RPA@r²SCAN gives Zr2V2C3 (space group C2/m, #12) an enthalpy of formation of -0.78 eV/atom.